DFT results

crystal, space group, case, functional, remark, magnetic moment per atom [Bohr magnetons per atom]
tetragonal Fe7Si, I4/mmm, "(100) surface, 3.9 Å thick layer", PBEsol+SOC, -, 2.07
tetragonal Ta2VFe, P4/mmm, "(110) surface, 4.3 Å thick layer", r2SCAN, -, 0.71
Pt3Ni7, Pmm2, "(110) surface, 8.4 Å film", HSE06, "doubtful: the cells may be in different spin or electronic states, so their differences needn't come from the stated change", 0.82
Rh4Co, C2/m, -, PBEsol, -, 0.40